r2SCAN meta-GGA run on N_O with added H near the a-HfO2/a-InGaZn4O7 interface, depth in a-InGaZn4O7 = 0.5 Å, relative to interface 1 (remark: one site in one model; a metastable level in HSE06; the glass itself may hold the carrier; the passivant doesn't stay bonded at the defect; the same calculation in HSE06 missed its lab check) finished: (+1/0) charge transition level above the VBM of amorphous InGaZn4O7 = 0.42 eV
r2SCAN on r2SCAN+rVV10 geometries run on a-HfO2 functionalized with OH at 6.7 groups/nm², I atom (bonded to Si, and to Hf of the surface; accepting an H bond from O) of intact adsorbed SiI4, surface concentration Γ = 0.84 nm⁻² (remark: one small patch, and a learned potential made the glass; at best metastable, as a reacted form is lower) finished: ground-state Bader charge of I = -0.55 e, Bader atomic charge q(I) in the core-hole final state, hole charge counted = 0.06 e, extra electrons in the adsorbate's Bader volumes with the core hole relative to the ground state (overestimate of charge transfer) = 0.18
r2SCAN meta-GGA run on a-In-Ga-O (cation ratio In:Ga = 3:1), O atom (bonded to 4 In; 2.85 Å from the defect) at an O vacancy (charge 0; the missing O was bonded to 4 In; nearest metals In at 1.5 Å, In at 2.2 Å, In at 2.2 Å, In at 2.5 Å and In at 3.7 Å) (remark: such values missed their lab check; a learned potential made the glass) finished: NQCC C_Q for ¹⁷O = -1.93 MHz, EFG tensor asymmetry = 0.89
transition-state theory with Eckart tunneling on PBE0-D3(BJ)//ωB97X-D3(BJ) run on the gas-phase insertion SiHCl3 + GeH2 → GeH2ClSiHCl2 (remark: the same calculation in ωB97M-V missed its lab check on rates; may be far slower at low pressure) finished: log10 k_HPL at 100 °C (k in cm³/molecule/s) = -13.2, log10 k_HPL at 200 °C (k in cm³/molecule/s) = -13.3, log10 k_HPL at 300 °C (k in cm³/molecule/s) = -13.4, log10 k_HPL at 400 °C (k in cm³/molecule/s) = -13.4
RPBE//rev-vdW-DF2 run on Ru(acac)3(ads) on Ru(10-15) at a precoverage of 5.9 Al nm⁻², 1.69 nm² cell, acac: acetylacetonate (remark: the same calculation in rev-vdW-DF2 missed its lab check on clean surfaces) finished: adsorption energy E_ads (negative = bound) = 0.31 eV
r2SCAN on r2SCAN+rVV10 geometries run on a-Al2O3 functionalized with OH at 7.2 groups/nm², N atom (in C12H33N4Zr; bonded to 2 C and Zr; one of 3 alike) of reacted Zr(NEtMe)4 (turned into C12H33N4Zr (with H from the slab, on O)), surface concentration Γ = 0.45 nm⁻² (remark: one small patch, and a learned potential made the glass; the surface is metastable, as it has a lower form; other products may be lower) finished: ground-state Bader charge of N = -1.30 e, Bader atomic charge q(N) in the core-hole final state, hole charge counted = -1.21 e, extra electrons in the adsorbate's Bader volumes with the core hole relative to the ground state (overestimate of charge transfer) = 0.06, full span of initial-state N 1s XPS shifts within the set of like atoms (highest − lowest) = 0.23 eV
r2SCAN meta-GGA run on a-Ga-Zn-O (cation ratio Ga:Zn = 1:1), O atom (bonded to 2 Ga and 1 Zn; 3.86 Å from the defect) at interstitial H (charge +1; as a hydroxyl; nearest metals Zn at 2.3 Å, Zn at 2.4 Å, Zn at 2.4 Å, Zn at 2.6 Å and Ga at 3.6 Å) (remark: not checked against measurements; a learned potential made the glass; without the cell's charged background, about 0.2 eV higher per unit of positive charge; with the core hole its sign may differ) finished: initial-state O 1s binding energy relative to the average for oxygen in the defect-free film = -0.03 eV, initial-state contribution to the O 1s binding energy shift, referenced to the same atom with no defect present = 0.12 eV
r2SCAN on HSE06 geometries run on beta-Si3N4 in P63/m, vanadium (V, which isn't a vacancy) on Si's site, charge 0, spin 1/2, about Cs symmetry finished: net unpaired spin on all nitrogen atoms combined = -0.01 electrons, net unpaired spin on all silicon atoms combined = 0.04 electrons, net unpaired spin on all vanadium atoms combined = 0.96 electrons
r2SCAN ΔSCF on r2SCAN+rVV10 geometries run on bare Rh(111) surface, S atom (in CH3S; bonded to C, and to 3 Rh of the surface) of reacted MeSH (split into CH3S (on Rh) and H (on Rh)), surface concentration Γ = 1.01 nm⁻² (remark: its lab check passed, but had no case like this; other products may be lower) finished: S 2p3/2 core-level binding energy relative to EF (calibrated against one experimental peak) = 162.95 eV
r2SCAN meta-GGA run on monoclinic ZrO2 in P21/c, F on O's site next to Si on Zr's site, charge -1, on the O site with 4 Zr at 2.15 to 2.27 Å (remark: such values missed their lab check) finished: O 1s BE(defective) − BE(pristine), initial state only, single atom, higher-valued of 2 kinds of site at 3.2 Å from the defect centre = -0.06 eV, initial-state chemical shift of the oxygen 1s binding energy for one atom 3.4 Å from the centre of the defect, referenced to the perfect lattice = -0.18 eV, initial-state chemical shift of the oxygen 1s binding energy for one atom 3.5 Å from the centre of the defect, referenced to the perfect lattice = -0.18 eV, initial-state chemical shift of the oxygen 1s binding energy for one atom 3.7 Å from the centre of the defect, referenced to the perfect lattice = -0.19 eV, initial-state chemical shift of the oxygen 1s binding energy for one atom 4.9 Å from the centre of the defect, referenced to the perfect lattice = -0.25 eV, initial-state chemical shift of the oxygen 1s binding energy for one atom 5.3 Å from the centre of the defect, referenced to the perfect lattice = -0.27 eV
r2SCAN meta-GGA run on Ni2Si in Pnma, Bi diffusion by exchange with a vacancy, from Bi_Ni plus V_Ni, ground-state pair has Bi moved to the Si sublattice, lattice parameters b < a < c finished: Bader charge on Bi at the saddle point = 0.24 e, magnetic moment of Bi at the transition state = 0 μ_B, relaxation volume at the saddle point = 19.2 Å³, shortest Bi-Ni interatomic distance at the saddle point = 2.57 Å, shortest Bi-Si interatomic distance at the saddle point = 2.63 Å
LAK on r2SCAN geometries run on amorphous Ga2O3, Ga atom (neighbours O at 1.82, 1.85, 1.88 and 1.88 Å; nearest metal Ga at 2.90 Å; 3.18 Å from the defect) at an O vacancy with one H 2.5 Å away (charge 0; as H on metal; the missing O was bonded to 3 Ga; the metals nearest to the vacant site are Ga at 1.8 Å, Ga at 1.8 Å, Ga at 2.5 Å, Ga at 3.1 Å and Ga at 3.4 Å) (remark: a learned potential made the glass; this form is never the stable one in HSE06) finished: s-projected atomic spin population (PAW sphere) = 0.005 electrons, p-electron spin moment of the atom within its PAW sphere = 0.006 electrons, net spin of d character in the atom's projector augmented-wave sphere = 0.001 electrons
RPBE on r2SCAN+rVV10 geometries run on hexagonal wurtzite Al0.67Sc0.33N(0001) slab between the Ti-terminated (111) surfaces of two TiN electrodes shorted together, 8 cation planes thick, ordered alloy with zigzag chains of the rarer cation, rock-salt TiN strained to fit the film, abrupt single-domain model, with 1/3 N removed and 1/3 O added for each outermost cation at its top interface, polarized toward the top interface (remark: not checked against measurements; the electrode is strained by up to 5.6%) finished: change in electron barrier height at the top interface relative to the stoichiometric interface = -0.89 eV
DFT (PBEsol) run on clean Si0.5Ge0.5(001)-2×1, band of the Si-Si stretch of SiH2 bonded to two Si (mixed with the Si-Si stretch of SiH3 bonded to Si; one mode per cell) at the reacting site after the step Si2H6(g) → Si2H5* + H* (at the two atoms of one dimer (bare Si and bare Si)), 2.5 nm² cell (remark: the product may have lower forms) finished: harmonic frequency ω = 459 cm⁻¹
LAK on r2SCAN geometries run on amorphous In-Ga oxide (In:Ga = 1:2), O atom (bonded to 3 Ga; 3.00 Å from the defect) at an O vacancy holding two H (charge 0; as two H on metals; the missing O was bonded to 3 Ga; nearest metals Ga at 1.9 Å, Ga at 2.3 Å, Ga at 2.7 Å, Ga at 3.0 Å and Ga at 3.3 Å) (remark: such values missed their lab check; a learned potential made the glass; includes a lasting rearrangement of the glass) finished: NQCC C_Q for ¹⁷O = 5.36 MHz
RPBE + transition-state theory with a kT/h prefactor run on SiO2 on Si0.75Ge0.25(001) strained to the silicon lattice, Si dangling bond (backed by two Si and one Ge, a model of the Pb1 centre) near the interface, 1.0 Å into the Si0.75Ge0.25 from interface 1, total charge 0, reaction: Si-H → bare Si + H on a nearby anion (remark: one path at one site in one model; the same calculation in HSE06 missed its lab check) finished: lg(kf/s⁻¹), ZPE-corrected, at 125 °C = -20.6, lg(kf/s⁻¹), ZPE-corrected, at 400 °C = -6.7, log10 of the ZPE-corrected reverse rate constant in s⁻¹ at 125 °C = 9.0, log10 of the ZPE-corrected reverse rate constant in s⁻¹ at 400 °C = 10.8
rev-vdW-DF2 run on bare α-quartz SiO2(0001) with a siloxane-bridged termination, band of the antisymmetric C-H stretch of CH3 bonded to Si (6 modes per cell) at the reacting site after the step SiMe3(NMe2) → SiMe3* + NMe2*, A_cell = 1.4 nm² (remark: such values missed their lab check in r2SCAN+rVV10; the product may have lower forms) finished: mean harmonic wavenumber weighted by IR intensity = 3016 cm⁻¹
PBEsol on HSE06 geometries run on MgO, Co_Mg, charge 0, spin 3/2, about D2h symmetry (remark: a mean over unlike nuclei or directions; another electronic state than HSE06's) finished: net unpaired spin on all cobalt atoms combined = 2.55 electrons, net unpaired spin on all magnesium atoms combined = 0.02 electrons, net unpaired spin on all oxygen atoms combined = 0.42 electrons
r2SCAN ΔSCF on r2SCAN+rVV10 geometries run on bare Co(0001), Hf atom (bonded to 4 Br, and to 3 Co of the surface) of intact adsorbed HfBr4, coverage 1.19 per nm² (remark: not checked against measurements; about the mean of a spin-split line; less sure for a transition metal in a compound) finished: XPS chemical shift of Hf 4f7/2 vs. Hf bonded to 4 Br in HfBr4(g) (adsorbate-free surface work function added) = -3.23 eV, Hf 4f7/2 binding-energy shift excluding final-state relaxation, with the pre-adsorption surface work function added (reference: Hf bonded to 4 Br in gas-phase HfBr4) = -0.48 eV, final-state (FS) term of the Hf 4f7/2 CLS (ref. Hf bound to 4 Br in HfBr4 gas, adsorbate-free surface WF added) = -2.75 eV
r2SCAN molecular dynamics run on slab of Si(100)-(2×1) with each dimer atom capped by one H and 5.1 caps per nm² subsequently exchanged for Br, recoil ejection of SiBr from the surface, 1.18 nm² cell, 0 K, one simulation of a 17.54 eV kick along the outward normal to the whole SiBr unit, which is anchored by 3 Si-Si bonds and whose Si sits 2.08 Å below the top atom finished: SiBr restoring force (t = 9.35 fs) = 3.37 eV/Å, SiBr restoring force (t = 19.14 fs) = 4.64 eV/Å, SiBr restoring force (t = 29.24 fs) = 4.11 eV/Å, SiBr restoring force (t = 39.75 fs) = 2.17 eV/Å, SiBr restoring force (t = 52.6 fs) = 1.73 eV/Å, SiBr restoring force (t = 64.23 fs) = 1.64 eV/Å
r2SCAN meta-GGA run on cubic La2O3, In_La, at the 8a Wyckoff position with 6 O nearest neighbours, average distance 2.45 Å finished: shortest In–O separation, defect charge +2 = 2.13 Å, In displacement from the ideal lattice site, charge state +2 = 0.39 Å, shortest In–O separation, defect charge +1 = 2.20 Å, In displacement from the ideal lattice site, charge state +1 = 0.15 Å, shortest In–O separation, defect charge 0 = 2.29 Å, In displacement from the ideal lattice site, charge state 0 = 0.00 Å
ωB97M-V/SMD//B3LYP-D4 run on Si-Si bond cleavage in SiF3-Si(OH)3 (a cluster model of silicon) by HF2⁻ in aqueous solution, 3 added explicit waters, c(etchant) = 1 mol/L, along the associative path (remark: this method missed its lab check; in ωB97M-V/SMD it lies below a neighboring minimum, so is no barrier from that side) finished: first transition-state free energy referenced to the reactants at infinite separation (silicon–fluorine bond formation, 25 °C) = -0.9 kJ/mol
r2SCAN+rVV10 on r2SCAN geometries run on an extra Ca atom in amorphous Ta3N5, charge +2, mean over cells (remark: not checked against measurements; a learned potential made the glass; a lower path may be missing) finished: barrier to diffuse 10 Å from its lowest-energy site = 5.15 eV
r2SCAN+rVV10//rev-vdW-DF2 run on loss of one H atom from adsorbed PH3 to the surface, forming PH2* and H*, on Al-terminated NiAl(100) (remark: the same calculation in rev-vdW-DF2 missed its lab check) finished: activation energy from the adsorbed reactant = 0.41 eV, ETS − E(gas-phase reactant) = -0.56 eV
RPBE run on isolated Sb adatom at the A step of stepped Au(111) (square microfacet) (remark: the same calculation in r2SCAN+rVV10 missed its lab check on barriers) finished: Ed on the upper terrace (hop mechanism) = 0.123 eV, hopping activation energy along the base of the step = 0.544 eV, step-descent barrier by hopping, from the upper step edge = 0.452 eV, ΔEES for the hopping mechanism, ETS(descent) − ETS(terrace) = 0.107 eV, Eex for descent of the step (from the upper edge) = 0.113 eV, Ehrlich–Schwoebel barrier for exchange (step-descent saddle energy minus terrace saddle energy) = -0.233 eV
HSE06 on r2SCAN geometries run on a-In-Ga-O (cation ratio In:Ga = 1:5), O atom (bonded to 1 In and 2 Ga at 1.81 to 2.25 Å), sample 8, generated by quenching, no defect introduced (remark: such values missed their lab check; a learned potential made the glass) finished: NQCC C_Q for ¹⁷O = 5.55 MHz
rev-vdW-DF2 run on WS2, 6 layers, stacked AbA BcB AbA CaC BcB CaC, sites labeled bottom to top, uppercase for anions and lowercase for cations (remark: not checked against measurements; this method probably binds layers somewhat too strongly) finished: per-interface interlayer cohesive energy = 22.58 meV/Å²
RPBE run on Si-decorated Σ19 (331)[1-10] symmetric tilt GB in face-centred cubic Cu, segregant areal density 0.9 nm^-2 (remark: the same calculation in r2SCAN missed its lab check) finished: strongest-binding-site segregation energy, relative to the most stable site in bulk Cu (negative if bound) = -0.19 eV
HISS run on cubic Sc2O3, Al_Sc, Sc site surrounded by 6 O atoms averaging 2.12 Å away, m_tot(q = +1) = 1 μB, m_tot(q = 0) = 0 μB, q = 0 not in its ground-state configuration (remark: this method missed its lab check) finished: charge-state transition level (+1/0) referenced to the VBM = 1.26 eV, charge-state transition level (+1/0) under the CBM = 5.40 eV
DFT-LDA run on perovskite SrZrO3 with 2 substitutional Ga_Zr and 1 V_O in 8 formula units, lowest-energy configuration found, zero stress, Amm2, pseudocubic axes a ≤ b ≤ c (remark: the same calculation in PBEsol on the r2SCAN+rVV10 structure missed its lab check; its symmetry isn't settled) finished: electronic contribution to the permittivity along a = 4.56, bb component of the electronic dielectric tensor = 4.56, cc component of the high-frequency dielectric tensor ε∞ = 4.45
r2SCAN meta-GGA run on W substituting for Al at the coincidence interface of Al3Sc(111) with O-terminated α-quartz SiO2(0001), substituting for Al 2.8 Å from the interface plane, one solute atom per 0.87 nm², matched at 3:4 surface cells, rotated by 30°, SiO2 strained by 1.7% and 1.7% (remark: not checked against measurements; an idealized interface, with no sites tried inside the SiO2; the partner has distorted; a lower structure may exist) finished: impurity segregation energy with respect to a substitutional lattice site in bulk Al3Sc (negative if bound) = -0.24 eV
LAK on r2SCAN geometries run on a-In–Ga–Zn–O with cation ratio In:Ga:Zn = 1:4:1, Ga atom (bonded to 4 O; to 5 O without the defect; 2.73 Å from the defect) at interstitial H (charge +1; as a hydroxyl; nearest metals Ga at 2.3 Å, Zn at 2.4 Å, Zn at 2.4 Å, Ga at 2.7 Å and Ga at 3.0 Å) (remark: such values missed their lab check; a learned potential made the glass) finished: NQCC C_Q for Ga-71 = 26.9 MHz